DFT results

At the PBEsol level, a vanadium dopant on a Cu site in Al2Cu (space group I4/mcm, tetragonal) (remark: not checked against measurements; it's magnetic in only some functionals) shows a ΔE_f relative to the most stable V site (Cu-rich limit set by E_f = 0 for a native defect) of 0.91 eV, a ΔE_f relative to the most stable V site (Al-rich limit set by E_f = 0 for a native defect) of 0.00 eV and an E_f − E_f,min for V sites at mid-range chemical potentials of 0.25 eV.